MoGeSi (I4mm, no. 107), +1.5% biaxial strain in the (001) plane | PBEsol | cell volume per atom: 14.4 Å³/atom